{"formula": "RhSSn", "sg": "P21/c", "xc": "G0W0 with spin-orbit coupling", "calculated band gap [eV]": 0.57}
{"formula": "Be2Ge2P3Sb", "sg": "C2", "xc": "r2SCAN", "calculated band gap [eV]": 0.64}
{"formula": "Ag2BeSe4Sn", "sg": "I-42m", "xc": "HSE06", "calculated band gap [eV]": 0.73}
{"formula": "Cs2SeS", "sg": "Imm2", "xc": "r²SCAN+rVV10", "calculated band gap [eV]": 1.72}
{"formula": "Ba3O9W2", "sg": "R-3c", "xc": "DD-r²SCANH with spin-orbit coupling", "calculated band gap [eV]": 6.07}
{"formula": "LiNbNiO4", "sg": "P4322", "xc": "HSE06", "calculated band gap [eV]": 4.74}
{"formula": "double perovskite Ba2MgO6W", "xc": "HSE06", "calculated band gap [eV]": 4.42}
{"formula": "Al15As4NiSb12", "sg": "R3m", "xc": "HSE06", "calculated band gap [eV]": 0.00}